DFT results

According to SevenNet-0 (machine-learned potential), CrMo2Rh6Pt3 [#12] has a formation energy from the elements of -0.28 eV per atom.

At the r²SCAN level, Ag2CdVS2Te2 [Fmm2] shows a formation energy from the elements of -0.43 eV per atom.

According to BEEF-vdW, PtAsS [#31] has a formation energy from the elements of -0.35 eV per atom.

According to r²SCAN, MgMn3STe3 [#38] (remark: not the ground state) has a formation energy from the elements of -0.78 eV per atom.

At the HSE level, Cd2Sn2BiAs3 [#5] shows a formation energy from the elements of -0.12 eV per atom.

According to GGA-PBEsol, MgTi4SnC2 [#187] has a formation energy from the elements of -0.68 eV per atom.

At the HSE level, HfCu4ZnAl2 [#123] shows a formation energy from the elements of -0.21 eV per atom.

According to DFT-LDA, BaIr2Sb2 [#139] has a formation energy from the elements of -0.38 eV per atom.

According to GGA-PBEsol, Fr2BaCl4 [I4/mmm] has a formation energy from the elements of -2.17 eV per atom.

According to r2SCAN+rVV10, ScGeO [#129] has a formation energy from the elements of -2.07 eV per atom.

At the HSE level, SrAg2Al3 [#191] (remark: doubtful: it includes the strain energy of another functional's geometry) shows a formation energy from the elements of -0.28 eV per atom.

According to GGA-PBEsol, Rb2AuI [#166] has a formation energy from the elements of -0.83 eV per atom.

According to BEEF-vdW, NaLiNi2O4 [#2] has a formation energy from the elements of -1.24 eV per atom.

At the HSE06+D3(BJ) level, In2Ga2SeS2Te [#8] shows a formation energy from the elements of -0.61 eV per atom.

According to MS-PBEl, In3BSb4 [#121] has a formation energy from the elements of 0.09 eV per atom.

According to PET-OMat-S (machine-learned potential), LaRhGe [#109] has a formation energy from the elements of -0.88 eV per atom.

At the HSE level, RbKTl2Br3Cl [#6] shows a formation energy from the elements of -1.48 eV per atom.

At the GGA-PBEsol level, half-Heusler TiPdGe shows a formation energy from the elements of -0.67 eV per atom.

At the MACE-MPA-0 (machine-learned potential) level, W5Mo3 [#6] shows a formation energy from the elements of 0.15 eV per atom.

According to r²SCAN, MgTl2Se4 [#111] has a formation energy from the elements of -0.58 eV per atom.

At the r2SCAN+D3(BJ)-ATM level, TiMoAl2 [#44] shows a formation energy from the elements of -0.30 eV per atom.

At the MACE-MPA-0 (machine-learned potential) level, NbWCN [#6] shows a formation energy from the elements of -0.39 eV per atom.

At the r²SCAN level, BaLaF5 [#15] shows a formation energy from the elements of -4.35 eV per atom.

At the GGA-PBEsol level, AgIn5 [#189] shows a formation energy from the elements of 0.05 eV per atom.

According to PET-OMat-S (machine-learned potential), Mg2TaIn [P4/mmm] has a formation energy from the elements of 0.20 eV per atom.

According to rMS-RPBEl, LuGeS [P4/nmm] has a formation energy from the elements of -1.24 eV per atom.

According to GGA-PBEsol, Al7As2Sb5 [#160] has a formation energy from the elements of -0.18 eV per atom.

At the GGA-PBEsol level, ZrMoTe4 [Pmmn] (remark: doubtful: it includes the strain energy of another functional's geometry) shows a formation energy from the elements of -0.47 eV per atom.

According to r²SCAN, Pt4Pd6LiZn [#139] has a formation energy from the elements of -0.21 eV per atom.

According to DFT-LDA, Ga2Al5P4Sb3 [#160] (remark: doubtful: it includes the strain energy of another functional's geometry) has a formation energy from the elements of -0.29 eV per atom.

According to GGA-PBEsol, Sr2PtAu [#123] has a formation energy from the elements of -0.68 eV per atom.

At the OFR2 level, Cr2GaC (chromium gallium carbide) [#160] shows a formation energy from the elements of -0.13 eV per atom.